First-principles data

Task: estimate the PBE result for Ba2ZrFeO6 (space group Fm-3m) (at 6 GPa) (remark: doubtful).
Answer: net magnetic moment 0.20 μB/atom